{"compound": "monolayer SnSe in the SnS structure", "system": "uniaxial strain ε = +2% (zigzag), other in-plane axis fixed, optimized from a polar initial guess", "method": "DFT-LDA", "remark": "not checked against measurements; the polar form is unstable; another form is lower than the polar one", "length of the armchair lattice vector [Å]": 4.197, "lattice period along the zigzag axis [Å]": 4.282, "distance between the top and bottom atomic planes [Å]": 2.69, "armchair-axis polar displacement δ of the metal atoms [Å]": 0.067, "in-plane dipole moment per unit area (2D polarization) [pC/m]": 65, "Z_eff per metal atom over its polar displacement [e]": 5.4}
{"compound": "monolayer GeS in the SnS structure", "system": "uniaxial strain ε = -2% (zigzag), other in-plane axis fixed, optimized from a polar initial guess", "method": "r2SCAN+rVV10", "remark": "not checked against measurements", "length of the armchair lattice vector [Å]": 4.596, "lattice period along the zigzag axis [Å]": 3.464, "distance between the top and bottom atomic planes [Å]": 2.62, "armchair-axis polar displacement δ of the metal atoms [Å]": 0.679, "in-plane dipole moment per unit area (2D polarization) [pC/m]": 568, "Z_eff per metal atom over its polar displacement [e]": 4.2}